Relaxed structures from a DFT study of Mo on Si's site at the Si core of the 90° Shockley partial in SiC (F-43m)

They can include metastable forms and reference structures, such as a clean host or a free molecule. Learned potentials proposed many of the starting structures, and made any amorphous part.

The defect in the dipole's cell (C288MoSi287, charge +1, net moment 1 μB), relaxed in r2SCAN:
576
Lattice="15.0888 -15.1411 0.0158 16.9147 15.1411 -0.0209 0 0 12.3218" pbc="T T T"
Si 17.449 -12.279 0.011
C 12.054 -10.417 0.01
Si 13.836 -9.78 0.009
C 8.445 -7.882 0.017
C 13.825 -7.884 0.006
Si 15.61 -7.255 0.006
C 15.649 -5.364 0.005
C 20.929 -5.38 0.006
Si 22.701 -4.786 0.022
Si 6.604 -4.71 0.012
Si 17.437 -4.733 0.003
C 22.755 -2.901 0.024
C 27.843 -2.918 0.007
C 6.432 -2.796 0.02
C 12.216 -2.827 0.002
C 17.545 -2.844 0.001
Si 2.859 -2.191 0.014
Si 14.056 -2.198 0.003
C 2.608 -0.304 0.032
C 14.297 -0.314 0.003
Si 0.799 0.324 0.004
Si 5.985 0.42 0.015
C 16.279 2.212 -0.002
C 27.266 2.157 0.005
Si 18.082 2.844 -0.006
Si 29.041 2.827 -0.006
Si 12.824 2.897 -0.001
C 18.154 4.735 0.001
C 23.549 4.683 0.029
C 12.864 4.761 0.005
Si 25.352 5.326 0.005
Si 14.629 5.377 0.002
Si 19.951 5.355 0.005
C 9.339 7.24 -0.003
C 14.635 7.253 0.006
C 19.967 7.256 0.003
Si 11.104 7.851 0.019
Si 16.399 7.887 0
Si 21.756 7.885 0.008
C 11.081 9.713 0.047
C 16.361 9.774 -0.004
C 21.73 9.795 -0.002
Si 12.826 10.354 0.006
Si 18.123 10.409 -0.006
C 18.023 12.299 -0.014
Si 14.467 12.906 -0.017
Si 10.912 0.496 0.128
Si 23.544 2.755 0.065
Si 24.524 -2.325 0.17
C 25.057 -0.501 0.606
Si 8.798 0.509 1.183
C 26.589 -0.495 1.317
C 13.049 -12.936 1.547
C 14.737 -10.406 1.549
C 20.025 -10.357 1.532
Si 16.503 -9.769 1.548
C 11.133 -7.892 1.548
C 16.492 -7.883 1.545
C 21.775 -7.88 1.537
Si 12.934 -7.259 1.548
Si 23.546 -7.293 1.55
Si 18.262 -7.248 1.544
C 12.972 -5.355 1.548
C 18.295 -5.367 1.543
C 7.554 -5.298 1.549
Si 20.07 -4.752 1.545
Si 9.387 -4.706 1.522
Si 14.78 -4.731 1.547
C 20.153 -2.868 1.54
C 9.489 -2.785 1.513
C 14.891 -2.837 1.549
Si 11.393 -2.157 1.544
Si 16.707 -2.203 1.54
C 22.173 -0.381 1.489
C 16.94 -0.317 1.526
Si 18.766 0.312 1.498
Si 30.168 0.311 1.512
C 3.252 2.235 1.534
C 13.646 2.219 1.54
C 18.962 2.201 1.528
C 8.443 2.323 1.467
Si 20.796 2.805 1.534
Si 4.968 2.922 1.524
Si 10.2 2.948 1.525
Si 15.427 2.851 1.54
C 15.494 4.736 1.542
C 20.847 4.711 1.543
C 26.244 4.665 1.539
C 10.217 4.793 1.537
Si 6.694 5.407 1.508
Si 11.989 5.38 1.544
Si 17.275 5.368 1.541
C 17.29 7.259 1.541
C 22.668 7.253 1.55
Si 13.747 7.872 1.547
Si 19.069 7.891 1.541
C 13.712 9.748 1.549
C 19.039 9.788 1.536
Si 15.46 10.394 1.537
Si 20.814 10.433 1.54
C 15.366 12.279 1.525
Si 17.101 12.931 1.525
C 16.882 14.822 1.519
Si 14.809 -12.295 1.551
Si 11.132 -9.81 1.552
Si 7.545 -7.24 1.56
C 23.543 -5.446 1.558
Si 25.292 -4.839 1.625
C 3.801 -2.809 1.566
Si 21.928 -2.272 1.553
Si 26.964 -2.331 1.555
Si 5.567 -2.128 1.596
C 11.748 -0.3 1.587
C 5.325 -0.243 1.612
Si 13.504 0.331 1.557
Si 3.459 0.354 1.566
Si 26.268 2.724 1.552
Si 22.654 5.326 1.568
C 11.988 7.241 1.556
C 25.263 -2.996 1.715
C 24.384 2.107 1.657
Si 23.921 0.231 1.869
C 9.089 -0.281 2.899
Si 8.607 -2.105 3.04
C 29.275 -0.337 3.011
Si 21.343 0.269 3.019
Si 27.399 0.263 2.963
Si 7.572 2.955 3.019
C 7.577 4.804 3.042
C 15.71 -12.925 3.089
Si 17.456 -12.281 3.095
C 12.05 -10.425 3.089
C 17.392 -10.399 3.087
Si 13.833 -9.784 3.088
Si 19.145 -9.753 3.083
C 8.444 -7.886 3.097
C 13.825 -7.889 3.086
C 19.131 -7.884 3.083
Si 15.61 -7.257 3.085
Si 20.895 -7.271 3.08
Si 10.243 -7.247 3.09
C 15.65 -5.367 3.085
C 20.905 -5.416 3.084
C 10.27 -5.323 3.084
Si 22.671 -4.846 3.092
Si 12.094 -4.713 3.091
Si 17.437 -4.734 3.083
Si 6.651 -4.639 3.096
C 22.678 -3.02 3.089
C 27.846 -2.905 3.103
C 12.191 -2.813 3.108
C 17.542 -2.847 3.081
C 6.646 -2.663 3.092
Si 2.85 -2.195 3.098
Si 14.045 -2.193 3.096
Si 19.332 -2.222 3.077
C 2.616 -0.305 3.089
C 14.296 -0.309 3.109
C 19.549 -0.334 3.056
Si 0.813 0.325 3.072
Si 10.867 0.349 3.095
Si 16.109 0.325 3.084
C 11.013 2.235 3.059
C 16.285 2.212 3.077
C 21.659 2.157 3.096
C 27.241 2.162 3.065
C 5.817 2.359 3.067
Si 18.088 2.842 3.073
Si 29.03 2.816 3.061
Si 12.791 2.855 3.076
C 12.845 4.733 3.083
C 18.159 4.736 3.078
C 23.546 4.681 3.129
Si 25.352 5.323 3.087
Si 9.341 5.401 3.074
Si 14.618 5.363 3.082
Si 19.957 5.358 3.083
C 14.628 7.243 3.085
C 9.338 7.252 3.082
C 19.977 7.266 3.08
Si 11.107 7.846 3.102
Si 16.395 7.882 3.081
Si 21.77 7.904 3.086
C 11.09 9.698 3.129
C 16.358 9.769 3.077
C 21.763 9.833 3.076
Si 12.825 10.357 3.095
Si 18.12 10.406 3.076
C 18.016 12.296 3.068
Si 14.461 12.915 3.057
Si 6.005 0.512 3.217
Si 23.533 2.756 3.186
Si 24.358 -2.349 3.267
C 23.845 -0.514 3.731
Si 8.1 0.515 4.254
C 22.307 -0.502 4.404
C 26.732 -0.382 4.548
C 8.435 2.321 4.549
C 13.035 -12.94 4.623
Si 14.803 -12.301 4.628
C 14.733 -10.41 4.629
C 20.026 -10.36 4.63
Si 11.15 -9.788 4.631
Si 16.501 -9.773 4.627
C 11.144 -7.881 4.627
C 16.489 -7.887 4.626
C 21.777 -7.879 4.621
Si 12.94 -7.254 4.626
Si 18.259 -7.252 4.623
Si 23.547 -7.283 4.637
Si 7.544 -7.235 4.638
C 12.979 -5.357 4.625
C 18.29 -5.374 4.624
C 23.545 -5.429 4.644
C 7.551 -5.3 4.633
Si 20.064 -4.765 4.623
Si 9.368 -4.673 4.627
Si 14.784 -4.732 4.625
C 20.14 -2.892 4.62
C 3.804 -2.829 4.625
C 14.898 -2.842 4.627
C 9.409 -2.741 4.627
Si 21.91 -2.329 4.611
Si 26.958 -2.274 4.632
Si 16.709 -2.204 4.622
Si 5.569 -2.142 4.634
C 16.941 -0.318 4.62
Si 3.41 0.34 4.647
Si 13.442 0.341 4.647
Si 18.746 0.316 4.602
Si 30.147 0.308 4.571
C 3.249 2.232 4.622
C 13.636 2.22 4.62
C 18.949 2.206 4.617
Si 15.425 2.848 4.617
Si 20.776 2.82 4.621
Si 26.338 2.804 4.638
Si 4.972 2.916 4.621
Si 10.193 2.903 4.598
C 15.493 4.734 4.621
C 20.84 4.721 4.627
C 26.279 4.71 4.622
C 10.214 4.766 4.608
Si 22.647 5.34 4.649
Si 6.696 5.404 4.594
Si 11.983 5.37 4.626
Si 17.275 5.365 4.619
C 11.986 7.234 4.638
C 17.289 7.256 4.62
C 22.665 7.26 4.631
Si 13.747 7.866 4.627
Si 19.069 7.886 4.621
C 13.715 9.74 4.628
C 19.036 9.781 4.614
Si 15.459 10.395 4.616
Si 20.812 10.422 4.616
C 15.365 12.285 4.603
Si 17.102 12.932 4.604
C 16.883 14.824 4.584
Si 25.301 -4.827 4.684
C 25.278 -2.976 4.74
Si 11.308 -2.157 4.654
C 5.158 -0.279 4.679
C 11.576 -0.272 4.694
C 24.556 2.141 4.742
Si 24.988 0.257 4.954
C 7.82 -0.286 5.959
Si 21.516 0.26 6.048
Si 8.317 -2.139 6.093
C 19.637 -0.337 6.102
C 29.358 -0.341 6.126
Si 27.564 0.262 6.082
C 21.691 2.159 6.138
C 5.87 2.259 6.144
Si 7.583 2.938 6.101
C 7.577 4.791 6.127
Si 9.343 5.388 6.147
C 18.027 12.299 6.147
Si 14.466 12.906 6.144
C 15.705 -12.926 6.17
Si 17.451 -12.282 6.171
C 12.055 -10.419 6.171
C 17.392 -10.396 6.168
Si 13.836 -9.781 6.17
Si 19.144 -9.738 6.162
C 8.444 -7.881 6.178
C 13.826 -7.886 6.167
C 19.136 -7.867 6.163
Si 15.611 -7.255 6.166
Si 20.906 -7.252 6.161
Si 10.244 -7.247 6.165
C 15.651 -5.365 6.166
C 20.929 -5.381 6.166
C 10.277 -5.332 6.152
Si 22.702 -4.786 6.183
Si 6.599 -4.696 6.173
Si 12.098 -4.72 6.162
Si 17.438 -4.733 6.164
C 22.755 -2.901 6.185
C 27.843 -2.919 6.169
C 6.523 -2.803 6.169
C 12.204 -2.827 6.161
C 17.547 -2.844 6.161
Si 2.868 -2.194 6.173
Si 14.046 -2.198 6.163
Si 19.344 -2.22 6.153
C 2.609 -0.307 6.191
C 14.296 -0.314 6.163
Si 0.802 0.323 6.164
Si 16.098 0.324 6.151
Si 6.043 0.366 6.174
C 16.279 2.212 6.158
C 27.266 2.156 6.166
C 11.07 2.344 6.153
Si 18.081 2.844 6.155
Si 23.544 2.756 6.226
Si 29.041 2.826 6.155
Si 12.825 2.899 6.16
C 18.154 4.734 6.162
C 23.549 4.683 6.19
C 12.866 4.763 6.166
Si 25.351 5.329 6.166
Si 14.63 5.378 6.163
Si 19.95 5.355 6.166
C 9.339 7.241 6.158
C 14.636 7.254 6.167
C 19.967 7.254 6.163
Si 11.104 7.851 6.18
Si 16.4 7.887 6.161
Si 21.755 7.887 6.168
C 11.081 9.713 6.208
C 16.362 9.774 6.157
C 21.731 9.791 6.158
Si 12.826 10.354 6.167
Si 18.125 10.409 6.154
Si 24.524 -2.325 6.331
Si 10.918 0.5 6.296
C 25.056 -0.501 6.767
Si 8.815 0.509 7.315
C 26.589 -0.495 7.478
C 9.417 -2.737 7.602
C 22.173 -0.381 7.65
C 8.446 2.318 7.625
C 13.05 -12.937 7.707
Si 14.809 -12.296 7.71
C 14.737 -10.407 7.709
C 20.027 -10.363 7.69
Si 11.132 -9.81 7.712
Si 16.503 -9.77 7.707
C 11.134 -7.892 7.706
C 16.492 -7.884 7.706
C 21.775 -7.881 7.698
Si 12.934 -7.259 7.707
Si 23.546 -7.293 7.71
Si 7.545 -7.233 7.72
Si 18.262 -7.248 7.704
C 12.974 -5.356 7.706
C 18.295 -5.367 7.704
C 23.543 -5.446 7.72
C 7.552 -5.295 7.71
Si 20.07 -4.752 7.706
Si 9.372 -4.669 7.666
Si 14.781 -4.731 7.705
C 20.154 -2.868 7.7
C 3.821 -2.811 7.718
C 14.893 -2.838 7.704
Si 21.928 -2.272 7.714
Si 26.964 -2.331 7.716
Si 11.354 -2.153 7.685
Si 16.708 -2.203 7.698
Si 5.603 -2.141 7.726
C 11.758 -0.3 7.748
C 16.941 -0.317 7.686
Si 3.467 0.348 7.719
Si 13.506 0.329 7.718
Si 18.766 0.312 7.658
Si 30.168 0.311 7.672
C 3.255 2.232 7.692
C 13.648 2.219 7.701
C 18.962 2.201 7.689
Si 26.267 2.725 7.713
Si 20.796 2.805 7.694
Si 4.973 2.912 7.672
Si 10.2 2.948 7.684
Si 15.427 2.851 7.701
C 15.495 4.737 7.703
C 20.847 4.711 7.704
C 26.244 4.666 7.7
C 10.218 4.794 7.699
Si 22.654 5.328 7.729
Si 6.694 5.406 7.666
Si 11.989 5.381 7.705
Si 17.275 5.369 7.702
C 11.988 7.242 7.717
C 17.29 7.26 7.702
C 22.668 7.255 7.711
Si 13.747 7.872 7.708
Si 19.07 7.891 7.702
C 13.713 9.748 7.71
C 19.04 9.788 7.698
Si 15.46 10.394 7.697
Si 20.818 10.431 7.696
C 15.366 12.279 7.685
Si 17.102 12.93 7.683
C 16.883 14.821 7.679
Si 25.292 -4.839 7.786
C 5.324 -0.256 7.766
C 24.384 2.108 7.817
C 25.263 -2.996 7.876
Si 23.921 0.232 8.03
C 9.093 -0.277 9.048
Si 27.399 0.263 9.124
C 15.71 -12.925 9.249
C 12.051 -10.425 9.249
C 17.392 -10.4 9.247
Si 13.834 -9.784 9.248
Si 19.145 -9.753 9.239
C 13.826 -7.889 9.246
C 19.131 -7.884 9.242
Si 15.61 -7.256 9.245
Si 20.895 -7.271 9.24
Si 10.243 -7.245 9.241
C 15.65 -5.366 9.244
C 20.905 -5.415 9.246
C 10.27 -5.316 9.222
Si 12.096 -4.711 9.244
Si 17.437 -4.733 9.243
C 12.196 -2.811 9.244
C 17.542 -2.846 9.24
Si 2.852 -2.195 9.244
Si 14.049 -2.192 9.245
Si 19.332 -2.222 9.238
Si 8.606 -2.098 9.159
C 2.616 -0.305 9.245
C 19.549 -0.334 9.217
C 29.275 -0.337 9.172
Si 0.813 0.325 9.23
Si 10.871 0.35 9.248
Si 16.112 0.326 9.245
Si 21.343 0.269 9.179
C 11.014 2.236 9.22
C 16.287 2.213 9.238
C 27.242 2.162 9.226
C 5.813 2.361 9.227
Si 18.089 2.842 9.234
Si 29.03 2.816 9.221
Si 12.792 2.856 9.236
Si 7.57 2.957 9.168
C 12.845 4.734 9.244
C 18.16 4.736 9.239
C 7.577 4.805 9.203
Si 25.352 5.324 9.247
Si 9.342 5.401 9.233
Si 14.619 5.363 9.243
Si 19.957 5.359 9.243
C 14.628 7.243 9.246
C 9.338 7.251 9.243
C 19.978 7.266 9.241
Si 16.395 7.882 9.242
Si 21.771 7.905 9.246
C 16.358 9.769 9.238
C 21.764 9.834 9.238
Si 18.12 10.406 9.234
C 18.017 12.296 9.224
Si 14.461 12.915 9.217
Si 17.456 -12.282 9.25
C 8.444 -7.884 9.257
Si 22.671 -4.845 9.253
Si 6.652 -4.638 9.253
C 22.678 -3.02 9.25
C 27.846 -2.905 9.263
C 6.648 -2.662 9.259
C 14.303 -0.308 9.27
C 21.659 2.158 9.257
Si 23.533 2.756 9.347
C 23.546 4.682 9.29
Si 11.107 7.846 9.263
C 11.09 9.698 9.29
Si 12.826 10.357 9.255
Si 24.358 -2.349 9.428
Si 5.986 0.512 9.356
C 23.845 -0.514 9.892
Si 8.075 0.532 10.354
C 22.306 -0.502 10.565
C 9.492 -2.764 10.72
C 26.733 -0.382 10.709
Si 30.147 0.308 10.731
C 8.432 2.321 10.708
C 16.884 14.824 10.745
C 13.035 -12.94 10.783
Si 14.803 -12.3 10.788
C 14.733 -10.41 10.789
C 20.024 -10.354 10.789
Si 11.151 -9.787 10.79
Si 16.501 -9.772 10.787
C 11.144 -7.879 10.783
C 16.489 -7.886 10.786
C 21.777 -7.878 10.782
Si 12.94 -7.253 10.785
Si 18.259 -7.252 10.783
Si 23.547 -7.283 10.798
Si 7.545 -7.24 10.798
C 12.979 -5.355 10.782
C 18.289 -5.374 10.784
C 23.545 -5.429 10.806
C 7.556 -5.296 10.793
Si 20.063 -4.765 10.784
Si 25.301 -4.827 10.845
Si 9.383 -4.7 10.773
Si 14.784 -4.731 10.784
C 20.139 -2.892 10.782
C 3.787 -2.828 10.78
C 14.897 -2.841 10.783
Si 21.91 -2.329 10.772
Si 26.958 -2.274 10.793
Si 11.362 -2.152 10.796
Si 16.71 -2.203 10.781
Si 5.537 -2.132 10.771
C 5.152 -0.271 10.836
C 11.584 -0.27 10.85
C 16.943 -0.317 10.782
Si 3.398 0.344 10.805
Si 13.449 0.343 10.806
Si 18.747 0.316 10.764
C 3.245 2.234 10.781
C 13.637 2.222 10.781
C 18.95 2.206 10.778
Si 15.426 2.848 10.777
Si 20.777 2.82 10.782
Si 26.338 2.804 10.798
Si 4.963 2.927 10.774
Si 10.193 2.902 10.756
C 15.493 4.735 10.782
C 20.84 4.722 10.788
C 26.279 4.71 10.783
C 10.213 4.764 10.769
Si 22.648 5.339 10.81
Si 6.695 5.405 10.754
Si 11.983 5.37 10.786
Si 17.275 5.365 10.78
C 11.986 7.233 10.799
C 17.289 7.256 10.781
C 22.666 7.262 10.792
Si 13.746 7.866 10.788
Si 19.068 7.886 10.781
C 13.715 9.74 10.789
C 19.035 9.781 10.775
Si 15.459 10.395 10.777
Si 20.809 10.423 10.773
C 15.365 12.285 10.763
Si 17.102 12.932 10.762
C 25.278 -2.976 10.901
C 24.557 2.141 10.902
Si 24.988 0.257 11.115
C 7.756 -0.203 12.108
Si 21.516 0.26 12.209
Si 27.565 0.262 12.243
C 15.703 -12.925 12.331
C 17.392 -10.394 12.329
Si 19.143 -9.736 12.323
C 19.136 -7.865 12.324
Si 10.247 -7.254 12.325
Si 20.906 -7.252 12.322
C 10.283 -5.339 12.31
Si 12.104 -4.722 12.323
Si 19.343 -2.22 12.314
Mo 8.34 -2.103 12.26
C 19.637 -0.337 12.263
C 29.358 -0.341 12.287
Si 16.1 0.325 12.313
C 21.691 2.159 12.299
C 5.852 2.286 12.305
C 11.066 2.339 12.313
Si 7.58 2.939 12.262
C 7.575 4.79 12.288
Si 9.342 5.388 12.308
